Calculated properties

Crystal; Case; Theory; Remark; log10 of the forward rate constant (s⁻¹) at 25 °C, starting from the adsorbed reactant; log10 of the forward rate constant (s⁻¹) at 250 °C, starting from the adsorbed reactant; log10 of the forward rate constant (s⁻¹) at 600 °C, starting from the adsorbed reactant
amorphous SiO₂ with an areal fluorine density of 4.1 atoms/nm²; "etch step (*O)2SiF2 + HF(g) + HF(g) → (*O)SiF3 + *OH + HF(g) (HF breaking the Si-O back bond, with a second HF as the proton's relay; once the site has reacted with 1 HF), central Si with r(Si–F) = 1.56, 1.57 Å and r(Si–O) = 1.60, 1.60 Å before reaction, scissile bond 1.60 Å, A_cell = 1.45 nm²"; transition-state theory on HSE06-D3(BJ)//r2SCAN+rVV10 with a CCSD(T) cluster correction; "r2SCAN+rVV10 missed its lab check on barriers; a higher saddle may lie on the way; one patch of a glass that a learned potential made; one site of one small amorphous model; the surface is metastable, as it has a lower form"; -5.5; 1.9; 5.7